Computed values

CsSbO3 (R-3) | r²SCAN | atomic volume: 20.0 Å³ per atom
InHf₂N₃ (P3̄m1, trigonal) | r²SCAN | atomic volume: 14.1 Å³ per atom
Zr₅TiGeN₂Te (Pmmn, orthorhombic) | GGA-PBEsol | atomic volume: 16.6 Å³ per atom
InGa₅O₃N₄ (P6₃/mmc, hexagonal) | HSE06 | atomic volume: 11.5 Å³ per atom